Calculated properties

Crystal & Symmetry & Method & Result \\
\hline
Ca2CeF8 & C2/m & r2SCAN meta-GGA & electron effective mass m_n* (density of states) 24 m₀; conduction band effective density of states N_c at 300 K 2.9e+21 cm⁻³; energy separation between the two lowest conduction bands 0.04 eV; hole effective mass 15 m₀; hole density-of-states effective mass 22 m₀; effective valence band density of states (300 K) 2.5e+21 cm⁻³ \\
tristrontium tungstate (Sr3WO6) & P21/c, monoclinic & r2SCAN meta-GGA & electron effective mass m_n* (density of states) 1.1 m₀; conduction band effective density of states N_c at 300 K 3.1e+19 cm⁻³; energy separation between the two lowest conduction bands 0.00 eV; hole effective mass 5.3 m₀; hole density-of-states effective mass 12 m₀; effective valence band density of states (300 K) 1e+21 cm⁻³ \\
Ra3Bi2O6 & I4/mmm & r2SCAN meta-GGA & electron effective mass m_n* (density of states) 2.2 m₀; conduction band effective density of states N_c at 300 K 8e+19 cm⁻³; energy separation between the two lowest conduction bands 1.03 eV; hole effective mass 0.26 m₀; hole density-of-states effective mass 0.77 m₀; effective valence band density of states (300 K) 1.7e+19 cm⁻³ \\
EuBaLiO3 & Cmcm, orthorhombic & r2SCAN meta-GGA & electron effective mass m_n* (density of states) 7.5 m₀; conduction band effective density of states N_c at 300 K 5.1e+20 cm⁻³; splitting between the lowest CB and the next like-spin CB 0.00 eV; energy offset to the CBM of the other spin channel 2.33 eV; hole effective mass 2.1 m₀; hole density-of-states effective mass 3.7 m₀ \\
Bi2Yb2KCs & P4mm, tetragonal & r²SCAN+rVV10 & electron effective mass m_n* (density of states) 0.57 m₀; conduction band effective density of states N_c at 300 K 1.1e+19 cm⁻³; energy separation between the two lowest conduction bands 0.37 eV; ΔE(VB1–VB2) 0.00 eV \\
C14H10CdN12S2 & C2/c, monoclinic & r²SCAN+rVV10 & electron effective mass m_n* (density of states) 5.7 m₀; conduction band effective density of states N_c at 300 K 3.5e+20 cm⁻³; energy separation between the two lowest conduction bands 0.00 eV; hole effective mass 10 m₀; hole density-of-states effective mass 12 m₀; effective valence band density of states (300 K) 1e+21 cm⁻³ \\
KAgLaCl5 & C2/c & r²SCAN+rVV10 & electron effective mass m_n* (density of states) 27 m₀; conduction band effective density of states N_c at 300 K 3.6e+21 cm⁻³; energy separation between the two lowest conduction bands 0.00 eV; hole effective mass 12 m₀; hole density-of-states effective mass 11 m₀; effective valence band density of states (300 K) 8.7e+20 cm⁻³ \\
Y3SbO7 & P-1, triclinic & r2SCAN meta-GGA & electron effective mass m_n* (density of states) 0.64 m₀; conduction band effective density of states N_c at 300 K 1.3e+19 cm⁻³; energy separation between the two lowest conduction bands 1.31 eV; hole effective mass 4.0 m₀; hole density-of-states effective mass 8.0 m₀; effective valence band density of states (300 K) 5.6e+20 cm⁻³ \\
SnAcCsS3 & P21/m, monoclinic & r²SCAN+rVV10 & electron effective mass m_n* (density of states) 1.5 m₀; conduction band effective density of states N_c at 300 K 4.6e+19 cm⁻³; energy separation between the two lowest conduction bands 1.01 eV; hole effective mass 1.1 m₀; hole density-of-states effective mass 4.9 m₀; effective valence band density of states (300 K) 2.7e+20 cm⁻³ \\
Cr2LaTlO8 & P4/nnc, tetragonal & r2SCAN meta-GGA & electron effective mass m_n* (density of states) 3.7 m₀; conduction band effective density of states N_c at 300 K 1.8e+20 cm⁻³; energy separation between the two lowest conduction bands 0.00 eV; hole effective mass 3.7 m₀; hole density-of-states effective mass 8.6 m₀; effective valence band density of states (300 K) 6.3e+20 cm⁻³ \\
OsRb2Br6 & I4/mmm, tetragonal & r²SCAN+rVV10 & electron effective mass m_n* (density of states) 7.4 m₀; conduction band effective density of states N_c at 300 K 5.1e+20 cm⁻³; splitting between the lowest CB and the next like-spin CB 0.00 eV; hole effective mass 2.1 m₀; hole density-of-states effective mass 3.2 m₀; effective valence band density of states (300 K) 1.5e+20 cm⁻³ \\
ScBiO4 & Cmmm, orthorhombic & r2SCAN meta-GGA & electron effective mass m_n* (density of states) 0.27 m₀; conduction band effective density of states N_c at 300 K 3.5e+18 cm⁻³; energy separation between the two lowest conduction bands 4.40 eV; hole effective mass 1.8 m₀; hole density-of-states effective mass 1.7 m₀; effective valence band density of states (300 K) 5.8e+19 cm⁻³ \\
Zn2CdBaF8 & P-1, triclinic & r2SCAN meta-GGA & electron effective mass m_n* (density of states) 0.57 m₀; conduction band effective density of states N_c at 300 K 1.1e+19 cm⁻³; energy separation between the two lowest conduction bands 2.70 eV; hole effective mass 8.5 m₀; hole density-of-states effective mass 9.2 m₀; effective valence band density of states (300 K) 7e+20 cm⁻³ \\
Rb2SnBr3Cl & Immm & r²SCAN+rVV10 & electron effective mass m_n* (density of states) 1.1 m₀; conduction band effective density of states N_c at 300 K 2.7e+19 cm⁻³; energy separation between the two lowest conduction bands 0.21 eV; hole effective mass 0.17 m₀; hole density-of-states effective mass 0.67 m₀; effective valence band density of states (300 K) 1.4e+19 cm⁻³ \\
RbFeTe2 & C2/c & r²SCAN+rVV10 & electron effective mass m_n* (density of states) 3.5 m₀; conduction band effective density of states N_c at 300 K 1.6e+20 cm⁻³; splitting between the lowest CB and the next like-spin CB 0.03 eV; hole effective mass 0.89 m₀; hole density-of-states effective mass 1.5 m₀; effective valence band density of states (300 K) 4.7e+19 cm⁻³ \\
C28H18Br4CoF2N2O2 & C2, monoclinic & r²SCAN+rVV10 & electron effective mass m_n* (density of states) 6.6 m₀; conduction band effective density of states N_c at 300 K 4.2e+20 cm⁻³; splitting between the lowest CB and the next like-spin CB 0.41 eV; energy offset to the CBM of the other spin channel 0.38 eV; hole density-of-states effective mass 12 m₀; effective valence band density of states (300 K) 9.8e+20 cm⁻³ \\
CsKOsBr6 & C2 & r²SCAN+rVV10 & electron effective mass m_n* (density of states) 17 m₀; conduction band effective density of states N_c at 300 K 1.8e+21 cm⁻³; splitting between the lowest CB and the next like-spin CB 0.00 eV; hole effective mass 37 m₀; hole density-of-states effective mass 13 m₀; effective valence band density of states (300 K) 1.2e+21 cm⁻³ \\
OsNiNa2O6 & P21/c, monoclinic & r²SCAN+U & electron effective mass m_n* (density of states) 3.0 m₀; conduction band effective density of states N_c at 300 K 1.3e+20 cm⁻³; splitting between the lowest CB and the next like-spin CB 0.00 eV; hole effective mass 3.3 m₀; hole density-of-states effective mass 5.7 m₀; effective valence band density of states (300 K) 3.4e+20 cm⁻³ \\
KAgSc2Br8 & P2/m & r²SCAN+rVV10 & electron effective mass m_n* (density of states) 7.7 m₀; conduction band effective density of states N_c at 300 K 5.3e+20 cm⁻³; energy separation between the two lowest conduction bands 0.42 eV; hole effective mass 1.6 m₀; hole density-of-states effective mass 2.5 m₀; effective valence band density of states (300 K) 1e+20 cm⁻³ \\
PdTl3Na3O8 & R-3m, rhombohedral & r2SCAN meta-GGA & electron effective mass m_n* (density of states) 0.42 m₀; conduction band effective density of states N_c at 300 K 6.9e+18 cm⁻³; energy separation between the two lowest conduction bands 1.29 eV; hole effective mass 2.1 m₀; hole density-of-states effective mass 5.8 m₀; effective valence band density of states (300 K) 3.5e+20 cm⁻³ \\
RhCeTe & F-43m, cubic & r2SCAN meta-GGA & electron effective mass m_n* (density of states) 2.6 m₀; conduction band effective density of states N_c at 300 K 1.1e+20 cm⁻³; splitting between the lowest CB and the next like-spin CB 0.00 eV; energy offset to the CBM of the other spin channel 0.01 eV; hole effective mass 3.3 m₀; hole density-of-states effective mass 9.2 m₀ \\
K3Rb2F5 & C2/m, monoclinic & r2SCAN meta-GGA & electron effective mass m_n* (density of states) 0.55 m₀; conduction band effective density of states N_c at 300 K 1e+19 cm⁻³; energy separation between the two lowest conduction bands 1.76 eV; hole effective mass 19 m₀; hole density-of-states effective mass 14 m₀; effective valence band density of states (300 K) 1.3e+21 cm⁻³ \\
Tl3Na2KCl6 & C2/m, monoclinic & r²SCAN+rVV10 & electron effective mass m_n* (density of states) 1.5 m₀; conduction band effective density of states N_c at 300 K 4.7e+19 cm⁻³; energy separation between the two lowest conduction bands 0.26 eV; hole effective mass 1.4 m₀; hole density-of-states effective mass 1.6 m₀; effective valence band density of states (300 K) 5e+19 cm⁻³ \\
Cd2TeS & P-4m2, tetragonal & r²SCAN+rVV10 & electron effective mass m_n* (density of states) 0.12 m₀; conduction band effective density of states N_c at 300 K 1e+18 cm⁻³; energy separation between the two lowest conduction bands 2.34 eV; hole effective mass 0.56 m₀; hole density-of-states effective mass 1.5 m₀; effective valence band density of states (300 K) 4.5e+19 cm⁻³ \\